Within r2SCAN+rVV10, Cs2KLuCl6 (space group Fm-3m) is found to have a net spin moment of 0.00 μB per atom.
Within DFT (r2SCAN), DyScS3 (space group R32) (remark: 4f moments left out) is found to have a net spin moment of 0.00 μB per atom.
Within DFT (r2SCAN), Mg3V2O5 (space group P21/m, no. 11) is found to have a net spin moment of 0.00 μB per atom.
Within DFT (PBE), La2MnGaO6 (space group I4/m, no. 87) is found to have a net spin moment of 0.40 μB per atom.
MnFeAs (space group P-62m, no. 189) was studied in DFT (PBE), where its net spin moment equals 1.48 μB per atom.
TlCu2Se2 (space group I4/mmm) was studied in r2SCAN+rVV10, where its net spin moment equals 0.00 μB per atom.
Within DFT (r2SCAN), AgSnF6 (space group P21/c, no. 14) is found to have a net spin moment of 0.00 μB per atom.
Within DFT (r2SCAN), BaUO3 (space group Pm-3m, no. 221) is found to have a net spin moment of 0.40 μB per atom.
Tl4VCl6 (space group Im-3m, no. 229) was studied in r2SCAN+U+rVV10 (remark: the magnetic order is undecided), where its net spin moment equals 0.00 μB per atom.
Within r2SCAN+rVV10, CaGeBr4 (space group R-3m) is found to have a net spin moment of 0.00 μB per atom.
LaFeMoO6 (space group P21/m, no. 11) was studied in DFT (r2SCAN), where its net spin moment equals 0.00 μB per atom.
RbOsCl6 (space group P4/nmm, no. 129) was studied in r2SCAN+rVV10, where its net spin moment equals 0.00 μB per atom.
Within hybrid DFT (HSE06), WMoO6 (space group R3m) is found to have a net spin moment of 0.00 μB per atom.
Within DFT (r2SCAN), Bi2HgF8 (space group C2/m, no. 12) is found to have a net spin moment of 0.00 μB per atom.
Sc2TiB5C (space group Amm2) was studied in r2SCAN+rVV10, where its net spin moment equals 0.00 μB per atom.
Within DFT (PBE), TaSF2 (space group P4/mmm, no. 123) is found to have a net spin moment of 0.00 μB per atom.